Crystal  Symmetry  Method  Remark  net magnetic moment μ [μB per atom]
orthorhombic Be2CON2  #42  r²SCAN+rVV10  -  0.00
rhombohedral Sc4N (scandium nitride)  #166  r²SCAN  the magnetic order is undecided  0.34
tetragonal Mg2AuF6 (magnesium gold fluoride)  #136  r²SCAN  -  0.00
Cr2SnBi4  P4/mbm  r²SCAN+rVV10  -  0.00
tetragonal Mn-Ir-Al compound Mn3Ir5Al4  #99  r²SCAN  -  0.00
Ba3Ni2O5  Cmcm  r²SCAN+U  -  0.00
MnTaNb2S6  C2221  r²SCAN+rVV10  the magnetic order is undecided  0.00
tetragonal MnNbN (manganese niobium nitride)  #129  GGA-PBEsol  -  0.00
orthorhombic Co-Ni-Ir compound Co4NiIr5  #38  r²SCAN  -  1.19
tetragonal Mo3Ge2 (molybdenum germanide)  #87  r²SCAN  -  0.00
BaSc2Sn3  Pmma  r²SCAN  -  0.00
monoclinic Y3Fe2Co4Si6 (yttrium iron cobalt silicide)  #12  r²SCAN  -  0.00
tetragonal Cs4TeS  #123  r²SCAN  -  0.00
hexagonal W3RhP2 (tungsten rhodium phosphide)  #189  r²SCAN+rVV10  -  0.00
TiTaN2  R-3m  r²SCAN  -  0.00
Fe2Al2Si3  P42/n  r²SCAN  -  0.00